Crystal; Space group; Case; Functional; Remark; Result; experimental value
InGa2N3; P3m1; +2.4% biaxial strain in the (0001) plane, other dimensions held; SevenNet-l3i5 (machine-learned potential); -; "strain energy Es 16.56 meV per atom; half-trace of the in-plane stress tensor (compression negative) 7.987 GPa"; -
VPd2Ni2; C2/m; -; GGA-PBEsol; -; calculated E_gap 0.00 eV; -
magnesium metasilicate post-perovskite; Cmcm; +2% uniaxial strain along [010], other dimensions held; SCAN; -; calculated Eg^dir 5.681 eV; unstrained MgSiO3 (enstatite, Pbca): band gap = 8.8 eV (300 K, normal-incidence specular reflectance)
NaLi4NBr2; R-3m; -; r²SCAN; -; static k value 8.9; -
ordered Al0.5In0.5N; P-4m2; +3% uniaxial strain along [100]; r²SCAN; -; "cell length c 4.623 Å; D_calc 5.446 g cm⁻³; nearest-neighbor distance averaged over all atoms 1.982 Å; shortest N–neighbor distance in the first coordination shell 1.919 Å; d_max from N to its first coordination shell 2.152 Å; average lateral strain -0.855 %"; -
CsVTe2; C2/c; -; PET-OMat-S (machine-learned potential); without LO-TO splitting; top zone-centre optical mode 270 cm⁻¹; -
AuPd2Sn; P4/mmm; on the lattice of AuAg2Sn; N12; -; "DOS within ~0.2 eV of EF 0.505 states/eV per atom; mean Fermi speed 5.305 10⁵ m/s; direction-averaged Drude plasma frequency 5.215 eV; Drude ħω_p (ab-plane component) 4.750 eV; Drude plasma energy ħω_p along the c axis 6.038 eV; ρ0λ averaged over transport directions 11.82 10⁻¹⁶ Ω m²"; -
AuRh3; P-6m2; -; GGA-PBEsol; -; formation energy from the elements 0.15 eV/atom; -